Calculated properties

When Rh2ZrSi (space group Cmcm) is calculated with r2SCAN, the ħω of the lowest plasmon is 19.24 eV and the hyperbolic bandwidth is 0.00 eV.

When rhombohedral SrCaNiZn (space group R3m) is calculated with r2SCAN+rVV10, the ħω of the lowest plasmon is 4.24 eV and the width of the transparent region above the plasmon frequency is 0.00 eV.

When tetragonal BaCaRh2N2 (space group P-4m2) is calculated with r2SCAN, the ħω of the lowest plasmon is 20.22 eV and the VLT (10 nm film) is 50 %.

We ran r2SCAN on orthorhombic Co3Ga2Ge (space group Cmmm) and found that its ħω of the lowest plasmon is 20.02 eV and its hyperbolic bandwidth is 0.00 eV.

We ran r2SCAN on orthorhombic CoGe2 (space group Cmce) and found that its ħω of the lowest plasmon is 19.26 eV and its hyperbolic bandwidth is 0.00 eV.

We ran r2SCAN on ScIr5Al4 (space group P4/mmm) and found that its ħω of the lowest plasmon is 21.91 eV and its hyperbolic bandwidth is 0.00 eV.

We ran r2SCAN on D03 Fe3Al and found that its ħω of the lowest plasmon is 16.98 eV.

We ran r2SCAN on BaRhGe3 (space group I4mm) and found that its ħω of the lowest plasmon is 12.28 eV and its hyperbolic bandwidth is 0.00 eV.

When tetragonal Ca2Pt4P3 (space group I-4m2) is calculated with r2SCAN, the ħω of the lowest plasmon is 15.73 eV and the hyperbolic bandwidth is 0.00 eV.

When tetragonal PtPb4 (space group P4/nbm) is calculated with r2SCAN, the ħω of the lowest plasmon is 11.86 eV and the hyperbolic bandwidth is 0.00 eV.

When cubic Hf4C3N (space group Pm-3m) is calculated with r2SCAN, the ħω of the lowest plasmon is 21.80 eV.

When SrHgCd (space group P-6m2) is calculated with r2SCAN, the ħω of the lowest plasmon is 2.06 eV and the width of the transparent region above the plasmon frequency is 0.00 eV.

When orthorhombic Sc6InS4 (space group Cmcm) is calculated with r2SCAN, the ħω of the lowest plasmon is 12.26 eV.

When LaIr3Ga2 (space group P6/mmm) is calculated with r2SCAN, the ħω of the lowest plasmon is 13.31 eV.

We ran r2SCAN on orthorhombic Ca4NiZn3 (space group Pmm2) and found that its ħω of the lowest plasmon is 4.46 eV, its width of the transparent region above the plasmon frequency is 0.00 eV and its hyperbolic bandwidth is 0.00 eV.

When tetragonal Ir5Ga4Al (space group P4/mmm) is calculated with r2SCAN, the ħω of the lowest plasmon is 20.21 eV and the hyperbolic bandwidth is 0.00 eV.

When tetragonal CsMn2P2 (space group I4/mmm) is calculated with r2SCAN, the ħω of the lowest plasmon is 18.94 eV and the hyperbolic bandwidth is 0.00 eV.

We ran r2SCAN on cubic Rh7Al (space group Fm-3m) and found that its ħω of the lowest plasmon is 22.14 eV.

We ran r2SCAN on cubic CoS2 (space group Pa-3) and found that its ħω of the lowest plasmon is 22.86 eV.

We ran r2SCAN on tetragonal Ni3RhAl4 (space group P4/mmm) and found that its ħω of the lowest plasmon is 18.95 eV.

When orthorhombic TaNb6Rh (space group Amm2) is calculated with r2SCAN, the ħω of the lowest plasmon is 11.68 eV and the hyperbolic bandwidth is 0.00 eV.

We ran r2SCAN on G-phase Mg6Ni16Ge7 and found that its ħω of the lowest plasmon is 18.14 eV.